Calculated properties

DFT (r2SCAN) gives a (101)-oriented surface of orthorhombic SrMgAu [Pnma] an adsorption energy of H by r2SCAN of -0.537 eV, an adsorption energy of CO by r2SCAN of -0.70 eV and an adsorption energy of H less that of CO by r2SCAN of 0.17 eV. DFT (r2SCAN) gives a (111)-oriented surface of tetragonal dihafnium nitride [P4₂/mnm] an adsorption energy of H by r2SCAN of -1.36 eV, an adsorption energy of Cl by r2SCAN of -2.97 eV and an adsorption energy of H less that of Cl by r2SCAN of 1.61 eV.